Crystal & Symmetry & System & Functional & Theoretical band gap [eV] \\
\hline
monoclinic Co$_2$Cu$_5$Ni$_5$ & C2/m, monoclinic & +1.5% biaxial strain parallel to (001), zero out-of-plane strain & HSE06 & 0.00 \\
tetragonal carbon disulfide & P4$_2$/mnm, tetragonal & at 4 gigapascals & GW (G₀W₀@r²SCAN) & 4.06 \\